{"compound": "amorphous SiO2/HfO2 with an oxide layer of La", "method": "r2SCAN", "remark": "a learned potential made the glass", "added stack thickness Δt [angstrom]": 2.96, "energy per cation with respect to the bulk crystalline oxide [eV]": -0.531}
{"compound": "amorphous SiO2/HfO2 with a mixed-oxide dipole layer (75% Ba, 25% B)", "method": "r2SCAN", "remark": "a learned potential made the glass", "added stack thickness Δt [angstrom]": 2.84, "energy per cation with respect to the bulk crystalline oxide [eV]": -1.31}
{"compound": "amorphous SiO2/HfO2 with a mixed-oxide dipole layer (75% Ba, 25% Ge)", "method": "r2SCAN", "remark": "a learned potential made the glass", "added stack thickness Δt [angstrom]": 3.01, "energy per cation with respect to the bulk crystalline oxide [eV]": -1.24}
{"compound": "amorphous SiO2/HfO2 with a mixed-oxide dipole layer (75% Ta, 25% Po)", "method": "r2SCAN", "remark": "a learned potential made the glass", "added stack thickness Δt [angstrom]": 3.25, "energy per cation with respect to the bulk crystalline oxide [eV]": 0.138}